First-principles data

crystal & symmetry & system & functional & remark & result \\
\hline
strontium copper antimonide (SrCu2Sb2) & P-4m2 & - & DFT-PBE & - & DOS within ~0.2 eV of E_F 0.399 states/eV per atom \\
Sn3Ge2C & P3m1 & -3.6% biaxial strain in the (0001) plane, other dimensions held & optB88-vdW & - & DOS within ~0.2 eV of E_F 0.299 states/eV per atom; elastic strain energy 26.35 meV atom⁻¹; average in-plane normal stress (+ tensile, − compressive) -5.263 GPa \\
palladium cobalt silicide (PdCo2Si6) & P-3m1 & -4.5% (10-10) biaxial strain & DFT-PBE & - & DOS within ~0.2 eV of E_F 0.246 states/eV per atom \\
B2 NiGa & - & -1% (110) biaxial strain & DFT-PBEsol & - & DOS within ~0.2 eV of E_F 0.419 states/eV per atom; average band velocity magnitude at E_F 7.389 10⁵ m/s; elastic strain energy 2.342 meV atom⁻¹; average in-plane normal stress (+ tensile, − compressive) -3.037 GPa \\
delta-NbN & - & - & DFT (LDA) & - & DOS within ~0.2 eV of E_F 0.459 states/eV per atom; average band velocity magnitude at E_F 8.832 10⁵ m/s \\
intermetallic Ag6InSn & Pmm2 & +1% (100) biaxial strain & DFT-PBE & - & DOS within ~0.2 eV of E_F 0.316 states/eV per atom; elastic strain energy 1.341 meV atom⁻¹; average in-plane normal stress (+ tensile, − compressive) 1.078 GPa \\
Pt2Pd2GeSi3 & Pm & in the unit cell of Pt2Ni2GeSi3 & DFT-PBE & - & DOS within ~0.2 eV of E_F 0.249 states/eV per atom \\
titanium selenide (TiSe2) & - & nanosheet, +3% in-plane biaxial strain & vdW-DF-cx & - & DOS within ~0.2 eV of E_F 0.172 states/eV per atom; elastic strain energy 16.16 meV atom⁻¹; mean in-plane 2D stress (positive = tensile) 2.284 N/m \\
Pd3Cu3Sn2 & R3m & on the lattice of Co3Cu3Sn2 & DFT-PBEsol & - & DOS within ~0.2 eV of E_F 0.308 states/eV per atom \\
TaW2Mo2 & I4/mmm & - & PBE+SOC & - & DOS within ~0.2 eV of E_F 0.371 states/eV per atom \\
CuCoAl2 & Fm-3m & on the lattice of IrCoAl2 & DFT (LDA) & - & DOS within ~0.2 eV of E_F 0.520 states/eV per atom; average band velocity magnitude at E_F 5.502 10⁵ m/s; maximum spin magnetic moment on a single atom 0.000 Bohr magnetons \\
lanthanum iodide (LaI2) & - & nanosheet, +1.6% in-plane biaxial strain & DFT-PBE & - & DOS within ~0.2 eV of E_F 0.416 states/eV per atom \\
SnSb & P4/mmm & +1.5% uniaxial strain along [110], other dimensions held & PBE+D3(BJ) & - & DOS within ~0.2 eV of E_F 0.551 states/eV per atom; axial stress under uniaxial loading (tensile positive) 1.287 GPa \\
ZrTiSiGe & Pmm2 & - & DFT (r2SCAN) & - & DOS within ~0.2 eV of E_F 0.440 states/eV per atom; average band velocity magnitude at E_F 3.934 10⁵ m/s \\
NiTi2S2Se2 & Cm & -2% strain applied along the [100] axis & DFT-PBE & - & DOS within ~0.2 eV of E_F 0.382 states/eV per atom \\
CsCl-type ErZn & - & +1% strain applied along the [110] axis & r2SCAN+D4 & - & DOS within ~0.2 eV of E_F 1.262 states/eV per atom; average band velocity magnitude at E_F 2.450 10⁵ m/s; spin polarisation of the electronic states near the Fermi level -45.58 %; maximum spin magnetic moment on a single atom 2.773 Bohr magnetons; axial stress under uniaxial loading (tensile positive) 0.943 GPa \\
TaNbO4 & Cmmm & - & WC & - & DOS within ~0.2 eV of E_F 0.502 states/eV per atom \\
intermetallic SrZrPt2Bi2 & R3m & +2.25% (0001) biaxial strain & DFT-PBE & doubtful & DOS within ~0.2 eV of E_F 0.126 states/eV per atom \\
intermetallic RuPt & P4/mmm & +1.6% (001) biaxial strain & DFT (r2SCAN) & - & DOS within ~0.2 eV of E_F 1.363 states/eV per atom; average band velocity magnitude at E_F 4.756 10⁵ m/s; average in-plane normal stress (+ tensile, − compressive) 6.437 GPa \\
ordered Ru2Ge0.5Si0.5 & P-6m2 & at 6 GPa & DFT (r2SCAN) & - & DOS within ~0.2 eV of E_F 0.889 states/eV per atom; spin polarisation of the electronic states near the Fermi level -48.02 % \\
Ni2NBr & P-4m2 & - & WC & - & DOS within ~0.2 eV of E_F 0.705 states/eV per atom \\
intermetallic Mn2NiAuBi2 & R3m & - & WC & - & DOS within ~0.2 eV of E_F 0.246 states/eV per atom; spin polarisation of the electronic states near the Fermi level 46.63 %; maximum spin magnetic moment on a single atom 4.037 Bohr magnetons \\
hafnium rhodium germanide (HfRhGe) & P-62m & - & PW91 & - & DOS within ~0.2 eV of E_F 0.652 states/eV per atom \\
SiC & P63/mmc & - & rev-vdW-DF2 & - & DOS within ~0.2 eV of E_F 0.121 states/eV per atom; E − E(R-3m) 153.4 meV atom⁻¹ \\